## Ge2SiC [P3m1], (11-20) surface, 7.2 Å film
PBE results
surface energy: 0.61 J/m²

## GaVC2 [P63mc], (11-20) surface, 6.6 Å film
HSE06 results
electron affinity: 3.69 eV

## InBiSc2Te6 [Pm]
HSE06 results
remark: doubtful: it includes the strain energy of another functional's geometry
energy of mixing from BiScTe3 and InScTe3 in the R3m structure: 1.153 meV/atom

## ordered Sn0.5Ge0.5 [P6_3mc]
PET-OMat-S (machine-learned potential) results
volume: 30.1 Å³ per atom

## In4SeS3 [Pm]
r2SCAN results
lattice constant a: 4.766 Å
lattice constant b: 4.005 Å
lattice constant c: 10.74 Å

## α-cristobalite SiO2 [P41212], (001) surface, 7.1 Å film
PBE results
mean distance to the nearest neighbour: 1.589 Å
distance between the film's outermost nuclei: 6.268 Å
shortest distance between two atoms: 1.524 Å

## fcc copper (001) surface, slab thickness = 10.7 Å
r2SCAN results
remark: doubtful: it includes the strain energy of another functional's geometry
surface energy: 1.70 J/m²
experiment: Cu (Fm-3m): mean surface energy 1.75 J/m² (in ultra high vacuum or helium)

## InCl (indium monochloride), ultrathin sheet
HSE06@PBE results
electron affinity: 2.29 eV

## MoOSe (001) surface [P2_13], slab thickness = 11.1 Å
PBE results
remark: doubtful: the cells may differ in a second way, such as a distortion that only some of them made, so their differences needn't come from the stated change
work function: 4.98 eV

## AgAl6 [R-3], (11-20) surface, 7.5 Å film
PBEsol results
mean distance to the nearest neighbour: 2.751 Å
distance between the film's outermost nuclei: 6.766 Å
shortest distance between two atoms: 2.723 Å

## HfTiGe2Si2 [F222]
MACE-MPA-0 (machine-learned potential) results
volume: 15.9 Å³ per atom

## La4CuNiO8 [Cmmm]
PBEsol results
net magnetic moment: 0.06 μB per atom

## ordered Sn0.5Ge0.5Sb2Te4 [Cm], ultrathin sheet, 1 monolayer
PET-MAD-S 1.6+D3(BJ) (machine-learned potential) results
formation energy: -0.10 eV per atom

## MgLaAuAl [F-43m], (110) surface, 12.7 Å film
optB88-vdW results
density of states within about 0.2 eV of the Fermi level: 0.603 states/eV per atom

## ScAgGe, film with its surfaces parallel to the (10-10) planes, thickness ≈ 8 Å, indices referred to the ordered cell, Au substituted for the outermost Ag
r²SCAN+rVV10 results
density of states within about 0.2 eV of the Fermi level: 0.470 states/eV per atom

## ordered BeSiAs1.5P0.5 [Pm]
rSCAN results
calculated band gap: 0.00 eV

## cubic aluminum trifluoride
PBEsol results
mean electron effective mass: 0.54 electron masses

## Te5Se (100) surface [P2], slab thickness = 17.4 Å
PBEsol+D3(BJ) results
ionization potential: 4.93 eV

## Ni3Cd2Sn2 [C2/m], (110) surface, 11.6 Å film
LDA results
density of states within about 0.2 eV of the Fermi level: 0.657 states/eV per atom

## ordered NiGe0.5Si0.5 (010) surface [Pmc2_1], slab thickness = 17.2 Å
PBEsol results
remark: doubtful: it includes the strain energy of another functional's geometry
surface energy: 2.20 J/m²

## CoNiSi [Pnma]
PBE results
formation energy: -0.44 eV per atom

## Si3CGe2 [Cm]
rev-vdW-DF2 results
density of states within about 0.4 eV of the Fermi level: 0.085 states/eV per atom

## GaBP2 [P3m1], (11-20) surface, 5.2 Å film
SCAN results
electron affinity: 5.32 eV

## Na3HF2 (001) surface [C2/m], slab thickness = 6.3 Å
PBE results
surface energy: 0.35 J/m²

## zincblende zinc telluride, substitutional aluminum impurity at the zinc site, on 1 of 16 sublattice sites
PBE results
lattice constant a: 6.210 Å
mean distance from the doped site to its 4 nearest neighbours: 2.706 Å
change in volume per atom: 1.460 %

## CuO [P63mc], N substituting for O, 1 in 18
MACE-MPA-0 (machine-learned potential) results
remark: doubtful: it relaxed to a cell whose proportions differ from the given one's by over 8%
substitution energy: 2.80 eV

## AlIn4GaSe6, ultrathin sheet
PBEsol results
remark: doubtful
ionization potential: 5.86 eV

## Pb6S3SeTe2 [C2/m]
r2SCAN results
remark: doubtful: it includes the strain energy of another functional's geometry
formation energy: -0.61 eV per atom

## MgZn3O4 [R-3m]
PBE results
lattice constant a: 3.051 Å
lattice constant c: 29.82 Å
density: 5.894 g/cm³
mean distance to the nearest neighbour: 2.149 Å
shortest distance between two atoms: 2.128 Å

## TiMoP2 (010) surface [Imm2], slab thickness = 8.2 Å
r2SCAN results
surface energy: 2.60 J/m²

## TiSi (titanium monosilicide) [Cmmm], neutral nitrogen interstitial, Si-rich case, periodic cell with 32 atoms
PBEsol results
formation energy: -0.40 eV

## Ge3Sb2S3Te3 [Cm]
PET-MAD-S 1.6 (machine-learned potential) results
formation energy: -0.09 eV per atom